DFT results

Hf₄TiMo in Amm2, no. 38
functional: r2SCAN
enthalpy of formation: 0.03 eV per atom

Mo3Ir2 in P4/mmm
functional: PET-OMAD-S (machine-learned potential)
enthalpy of formation: -0.16 eV per atom

TaRuFeIn in F4̄3m, no. 216
functional: r2SCAN
enthalpy of formation: -0.11 eV per atom

Ba₆NiZn in P3̄1c, no. 163
functional: r2SCAN
enthalpy of formation: 0.01 eV per atom

Nb₇Ru in I4/mmm, no. 139
functional: vdW-DF-cx
enthalpy of formation: -0.13 eV per atom

MnFe8Ru3Pd4 in P4mm
functional: MACE-MPA-0 (machine-learned potential)
enthalpy of formation: 0.07 eV per atom

trirutile nickel tantalate
functional: PBEsol
enthalpy of formation: -2.43 eV per atom

HfSnSe₄ in Imm2, no. 44
functional: r2SCAN+rVV10
enthalpy of formation: -0.90 eV per atom